First-principles data

[r2SCAN+rVV10] a free-standing (101) film of 6 cation layers cut from anatase (I41/amd) TiO2, 2×1 cell, bare, doped with 2 Al for Ti and 1 O vacancy per 39 Å² cell, dopants in the second cation layer (remark: not checked against measurements): ⟨ECoN⟩ of Al = 4.9, average length of the bonds formed by aluminum = 1.818 Å, average Bader charge on the aluminum atoms = 2.50 e, min. Al–Al pair distance = 3.37 Å, d_min(Al–V_O) = 2.11 Å, average change in the vectors between bonded atoms far from any dopant = 0.02 Å